Computed values

| formula | space group | case | functional | remark | result |
|---|---|---|---|---|---|
| Zr₅YGeN₂Te | No. 59 | - | r²SCAN | - | E_form -1.24 eV per atom |
| WBeN₂ | No. 186 | (20-21) slab | r²SCAN | may be polar | surface energy σ 2.63 J/m² |
| Ti₃LiO₄ | No. 38 | - | r²SCAN | - | maximum atomic magnetic moment μ_max 0.45 μ_B; spontaneous magnetization 0.00 T; spin polarization ratio at the Fermi energy (absolute value) 0.00 %; ferromagnetic stabilization energy relative to the lowest competing magnetic order -13 meV per magnetic atom |
| Al₃₁CuAs₃₁I | No. 160 | compare: mixture | RPBE against the same mixture relaxed again | - | RPBE energy relative to the mixture of competing phases 27 meV atom⁻¹ |